Computed values

AM05 gives Co$_{Ge}$ in tetragonal Zr$_{3}$GeO$_{8}$ (I$\bar{4}$2m) (1/4 substitution) a net magnetic moment of the simulation cell (spin only) of 5 μ_B and a maximum atom-resolved spin moment of 3.054 μ_B. r2SCAN gives W$_{In}$ in rock-salt InP (12.5% W doping) a density of states N(E) averaged over approximately E$_{F}$ ± 0.4 eV of 0.404 states/eV per atom. PET-OMAD-S (machine-learned potential) gives tetragonal SrCu$_{2}$SiS$_{4}$ (I$\bar{4}$2m) an elastic tensor component C$_{44}$ of 24.91 GPa, a Poisson's ratio ν$_{H}$ in the Hill approximation of 0.346, an aggregate compressional wave velocity V$_{P}$ of 4.747 km/s, a transverse wave speed c$_{T}$ in a polycrystalline solid of 2.304 km/s and a Debye temperature from elastic wave velocities of 288.1 K. PET-MAD-S 1.6 (machine-learned potential) predicts that In substituting for Al (site 3 of 4) in TiNi2Al5 (P2/m) (1 in 20) has an energy of substitution of 0.93 eV. PBEsol predicts that a neutral Nb vacancy in NbWMo6 (P4/mmm) (32-atom cell) has a density of states N(E) averaged over approximately E$_{F}$ ± 0.4 eV of 0.609 states/eV per atom. r2SCAN gives Zr$_{Sc}$ in rhombohedral Sc$_{2}$Ru$_{3}$Ni (R$\bar{3}$m) (1/8 substitution) an energy of substitution of 0.11 eV. PBEsol predicts that rhombohedral IrPt$_{3}$Ni$_{3}$ (R$\bar{3}$) has an elastic tensor component C$_{13}$ of 174.3 GPa, an elastic tensor component C$_{33}$ of 437.7 GPa, an elastic tensor component C$_{44}$ of 94.81 GPa, a maximum atom-resolved spin moment of 0.405 μ_B, a Poisson's ratio ν$_{H}$ in the Hill approximation of 0.329 and an aggregate compressional wave velocity V$_{P}$ of 4.821 km/s. HISS gives the (1 0 0) surface plane of tetragonal Sr$_{2}$Ag$_{2}$In (P4/mbm) (8.1 Å thick film) (remark: doubtful: it includes the strain energy of another functional's geometry) a surface energy of 0.58 J/m2. SevenNet-0 (machine-learned potential) gives F substituting for N (site 2 of 2) in Zr8Al4CN3 (P-3m1) (1 in 9) an energy of substitution of 0.74 eV. r²SCAN+SOC gives Pd4As (P-421c) a density of states N(E) averaged over approximately E$_{F}$ ± 0.2 eV of 0.544 states/eV per atom. PBEsol+DMFT gives Si$_{Ge}$ in β-MoGe$_{2}$ (1/18 substitution) a maximum long-time d-shell magnetic moment in the paramagnetic phase of 0.078 μ_B and a maximum instantaneous local moment of a d shell of 1.709 μ_B. HSE06 gives O$_{S}$ in orthorhombic Ag$_{2}$CdSiS$_{2}$Se$_{2}$ (Fmm2) (1/8 substitution) a calculated largest eigenvalue gap in the neighborhood of the Fermi level of 1.243 eV and a calculated HOMO-LUMO energy gap ΔE$_{HL}$ of 1.243 eV. HSE06 predicts that a thin film exposing the (10$\bar{1}$0) face of Ti$_{3}$Nb$_{3}$GeSi$_{2}$ (film thickness ~12 Å, plane indexed on the ordered lattice, Pb replacing the outermost Si atoms) has a work function of 4.29 eV. r2SCAN gives the (1 1 0) surface plane of monoclinic W$_{5}$Ag$_{2}$ (C2/m) (13.1 Å thick film) a ⟨d$_{NN}$⟩ of 2.614 Å, a geometric slab thickness excluding atomic radii of 11.92 Å and a shortest nearest-neighbor distance of 2.458 Å. PBEsol gives Lu3ScC3 (Cc) a formation energy of -0.43 eV atom⁻¹. PBEsol predicts that orthorhombic BaInGaO$_{4}$ (Imma) has an electron band mass of 0.28 m₀.